First-principles data

Y on Sn's site in rutile SnO2 in P42/mnm (charge 0, spin 1/2, about Cs symmetry) was studied in r²SCAN on HSE06 geometries, where its net spin on all the O atoms equals 1.03 electrons, its net spin on all the Sn atoms equals -0.03 electrons and its net spin on all the Y atoms equals -0.01 electrons.
Within HSE06 hybrid DFT, an Y atom occupying a Ti lattice site (YTi) in anatase TiO2 (net charge 0, spin state S = 1/2, defect symmetry ~C2v) (remark: a lower, rearranged state exists) is found to have a net spin on all the O atoms of 1.05 electrons, a net spin on all the Ti atoms of -0.05 electrons and a net spin on all the Y atoms of 0.00 electrons.